Y<sub>3</sub>Ni<sub>2</sub>ZnN (Fd-3m) by r2SCAN → net spin moment 0.0 μB per atom
NiCu<sub>6</sub>Ge(112) (P4/mmm) by RPBE (remark: on (112), next to Ni) → DFT-RPBE H<sub>2</sub> dissociation barrier relative to the adsorbed molecule 0.16 eV, RPBE transition-state energy for H<sub>2</sub> dissociation -0.11 eV
CoNi<sub>2</sub>Al<sub>3</sub>Si<sub>4</sub>(111) (I4/mmm), spin polarization neglected by r2SCAN → electron work function 4.5 eV
La<sub>2</sub>Tm<sub>3</sub>Ru<sub>2</sub> (C2/c) by PBEsol → atomic volume 25 Å³ per atom
B<sub>2</sub>ONH (C2/m) by HSE06 → calculated band gap E<sub>g</sub> 6.2 eV
MnP-type MoAs(101) by r2SCAN (remark: on (101), next to Mo) → r²SCAN co-adsorption energy of adjacent H<sub>2</sub> fragments -1.23 eV
Ni<sub>2</sub>Tl<sub>2</sub>Ga (P-3m1) by r2SCAN → net spin moment 0.0 μB per atom
Lu<sub>7</sub>As<sub>3</sub>Se<sub>6</sub> (P-31m) by r2SCAN → bulk modulus K 58 GPa
InGeO3 (P-31m) by r2SCAN → atomic volume 15 Å³ per atom
CaZr4O4 (P2/m) by r2SCAN (remark: the magnetic order is undecided) → maximum magnetic moment on an individual atom 0.08 Bohr magnetons, magnetization 0.08 T, absolute spin polarisation at the Fermi level 21 %
BaIrGa<sub>4</sub>(012) (Pmma) by r2SCAN → electron work function 3.6 eV
GeSe<sub>2</sub>(111) (Fdd2) by r2SCAN+rVV10 → specific surface energy 0.2 J/m^2
ZnGa11N12H (P31m), no spin by r2SCAN → ρ<sub>calc</sub> 5.91 g/cm3, crystal binding energy relative to isolated atoms 4.24 eV per atom
Cu<sub>3</sub>Al(001) (I4/mmm) by r2SCAN → specific surface energy 1.8 J/m^2
Ba<sub>2</sub>YInO<sub>3</sub> (P4/nmm) by r2SCAN → atomic volume 23 Å³ per atom
NaNO<sub>3</sub> (R-3) by r2SCAN+rVV10 → formation enthalpy -1.0 eV per atom; vs measured: NaNO3 (R-3c): formation enthalpy -467.85 kJ/mol (298 K)
Cu<sub>3</sub>Zr<sub>8</sub>N<sub>12</sub>(0001) (R-3m) by r2SCAN → specific surface energy 0.9 J/m^2
ScAlO<sub>3</sub>(10-10) (P6<sub>3</sub>cm) by r2SCAN → specific surface energy 1.5 J/m^2
Ga2Te3 (C2221), Si on Ga's site by the study of a defect (r2SCAN+rVV10, against HSE06's band edges) → formation energy of the defect with the Fermi level at mid-gap, under growth conditions that favour it 0.52 eV
Nb<sub>2</sub>S(010) (Cmcm) by r2SCAN+D4 → electron work function 4.2 eV
LiTaO<sub>2</sub> (R3m) by r2SCAN → formation enthalpy -2.6 eV per atom
Eu<sub>2</sub>RuH<sub>6</sub> (Fm-3m) by r2SCAN+rVV10 → formation enthalpy -0.7 eV per atom
Li<sub>3</sub>Rh<sub>4</sub>AgCd<sub>4</sub>Sn<sub>4</sub> (P-43m) by r2SCAN+rVV10 → formation enthalpy -0.3 eV per atom
AgZnSn2As4 (I-4) by r2SCAN → bulk modulus K 60 GPa